When a C vacancy near the interface of SiO2 on the polar faces of 4H-SiC (model 3) (5.8 Å into the 4H-SiC from interface 2, the C face, (000-1), of 4H-SiC against SiO2, at a site bonded to 4 Si) is calculated with HSE06 (remark: one site in one model; this method missed its lab check), the vertical +2 → +1 trap level referenced to the VBM of 4H-SiC is 1.99 eV, the E$_{relax}$ after vertical transition (+2 → +1) is 0.52 eV, the vertical +1 → +2 trap level referenced to the VBM of 4H-SiC is 0.82 eV, the E$_{relax}$ after vertical transition (+1 → +2) is 0.66 eV and the mass-weighted distortion ΔQ (+2/+1) is 2.1 amu^½ Å.